First-principles data

We ran HSE06 on an O vacancy near the interface of amorphous HfO2 on amorphous InGa3Zn2O8 (1.0 Å into the amorphous HfO2 from interface 1) (remark: one site in one model; shallow levels aren't counted; includes a wider rearrangement of the stack; a lower structure may be missing) and found that its stable charge across the gap of amorphous InGa3Zn2O8 is 2 e. We ran r2SCAN on vacant O site near the boundary between non-crystalline Al2O3 and non-crystalline InGa3Zn2O8 (3.1 Å into the amorphous Al2O3 from interface 2, at a site bonded to 3 Al) (remark: one site in one model; shallow levels aren't counted; a lower structure may be missing) and found that its stable charge across the gap of amorphous InGa3Zn2O8 is 2 e.